Simulation summary

Mg2ScTaO6 (space group R3), +1.5% biaxial strain in the (0001) plane; r2SCAN+rVV10; energy relative to the unstrained cell 5.539 meV/atom; mean in-plane stress, positive in tension 5.348 GPa
Na2BaSnO4 (space group I-42m); r2SCAN; electron effective mass 0.41 electron masses
tetragonal Ir10CoNi (space group I4/mmm); HISS (remark: doubtful: the cell isn't fully relaxed); magnetic moment 0.39 μB per atom
monoclinic SbAs3S2Se4 (space group Cm); PET-OMat-S+D3(BJ) (machine-learned potential); bulk modulus 33 GPa
rhombohedral ordered ZnS0.4Se0.4Te0.2 (space group R3m); vdW-DF-C09; calculated smallest direct gap 0.284 eV
tetragonal FePt2Zn (space group P4/mmm); r2SCAN; lowest optical phonon at the zone centre (negative if imaginary) 77.56 cm⁻¹
monoclinic Nb10SnPb (space group C2/m), -2.25% strain along the [100] axis, no transverse cell relaxation; HSE06; density of states within about 0.4 eV of the Fermi level 0.621 states/eV per atom; energy relative to the unstrained cell 7.122 meV/atom; uniaxial stress, positive in tension -5.545 GPa
hexagonal InCu (space group P6_3/mmc); LDA (remark: without LO-TO splitting); highest zone-center phonon 256 cm⁻¹
Sc3NiAl5 (space group P-62m); r2SCAN; phonon-limited resistivity at 300 K 19.4 μΩ cm
monoclinic CaPtAs2O8 (space group C2/m), (001) in-plane biaxial strain of -1%; PBEsol; volume 12.8 Å³ per atom
orthorhombic BeZnSe2 (space group Pmc2_1); PET-OMAD-S+D3(BJ) (machine-learned potential); mean lattice thermal conductivity at 300 K 19.14 W/(m K); mean lattice thermal conductivity at 300 K with a single isotope of each element 20.92 W/(m K)
rhombohedral ordered Ge0.625Si0.375 (space group R3m), +2.4% strain along the [11-20] axis, no transverse cell relaxation; PBEsol; calculated band gap 0.29 eV
α-RbN3 (space group I4/mcm); LDA; volume 16.7 Å³ per atom
tetragonal Mg2PtPd (space group P4/mmm); TM; formation energy -0.70 eV per atom
rhombohedral Y2Co3Al (space group R-3m); PBEsol; formation energy -0.30 eV per atom
monoclinic Y4ZrScZn6 (space group C2/m); HSE06; calculated band gap 0.00 eV
BaZn2GeAs (space group I4mm); SevenNet-0 (machine-learned potential); volume 23.2 Å³ per atom
cubic CaCd3O4 (space group Pm-3m); PBEsol; density of states within about 0.2 eV of the Fermi level 0.103 states/eV per atom
tetragonal YSc2InN (space group P4/mmm), ε_[110] = +1.5%, uniaxial; LDA; density of states within about 0.2 eV of the Fermi level 0.439 states/eV per atom; energy relative to the unstrained cell 2.806 meV/atom; uniaxial stress, positive in tension 3.339 GPa
MgPbCdO2ICl (space group Cm); MACE-MPA-0 (machine-learned potential); lowest optical phonon at the zone centre (negative if imaginary) 56.62 cm⁻¹
tetragonal LiCuIn2Te4 (space group I-42m); r2SCAN+D3(BJ)-ATM (remark: doubtful); electron effective mass 0.11 electron masses
CoPd3 (space group P4/mmm), -1% biaxial strain in the (001) plane; LDA; magnetic moment 0.67 μB per atom; vs lab value: unstrained CoPd3 (phase not stated): saturation moment per atom = 0.84 μB
cubic MgPd2As (space group Fm-3m); PET-OMAD-S (machine-learned potential); shear modulus (Hill average) 16.26 GPa; Young's modulus (Hill average) 46.69 GPa; elastic constant C11 124.1 GPa; elastic constant C12 120.9 GPa; elastic constant C44 46.70 GPa; Poisson's ratio (Hill average) 0.436
trigonal ZrSiNbN3 (space group P3m1); HSE12s; calculated band gap 0.00 eV
trigonal Mg2Au3Sb (space group P-3m1); HISS+SOC; volume 19.2 Å³ per atom
cubic MgTiRhTl (space group F-43m); r2SCAN; electron effective mass 1.25 electron masses
Ba2Ga (space group I4/mcm); PBEsol; density of states within about 0.2 eV of the Fermi level 1.037 states/eV per atom; shear modulus (Hill average) 9.33 GPa; Young's modulus (Hill average) 24.01 GPa; elastic constant C11 31.95 GPa; elastic constant C12 13.68 GPa; elastic constant C13 10.01 GPa
Sr2LaSbO6 (space group C2/m); MACE-MPA-0 (machine-learned potential); lowest optical phonon at the zone centre (negative if imaginary) 63.24 cm⁻¹
tetragonal MgTaCu2 (space group P4/mmm); r2SCAN; phonon-limited resistivity at 300 K 15.2 μΩ cm
monoclinic silver carbonate, (010) in-plane biaxial strain of -0.75%; r2SCAN; lowest optical phonon at the zone centre (negative if imaginary) 17.95 cm⁻¹
tetragonal V3S2 (space group I4/mmm), fixed Ta3S2 cell; PBEsol; density of states within about 0.2 eV of the Fermi level 0.942 states/eV per atom
orthorhombic MgZn2Se3 (space group Cmc2_1); r2SCAN-L (remark: doubtful: it includes the strain energy of another functional's geometry); formation energy -0.98 eV per atom